L12 Cu3Pd, point defect Mo_Pd, x_Mo = 25%
functional: HSE06
density of states N(E) averaged over approximately E_F ± 0.4 eV: 0.378 states/eV per atom

Rb2TeO2F4 (I4/m), Cs substituting for Rb, 1 in 8
functional: PBEsol
ΔE_sub: -0.05 eV

Co5Cr (C2/m)
functional: MACE-MPA-0 (machine-learned potential)
lowest q = 0 optical phonon frequency ν_opt (minus sign if imaginary): 161.6 cm^-1

SrScIn (P4/nmm), (100) surface, 9.8 Å film
functional: r2SCAN+SOC
conduction band minimum below the vacuum level: 3.01 eV